Computed values

Calculations on hexagonal CsAs$_4$O$_6$I (P6/mmm, hexagonal) with a fit to the RPA's screening (on r2SCAN's bands) yield an inverse screening length μ of 1.26 Å⁻¹.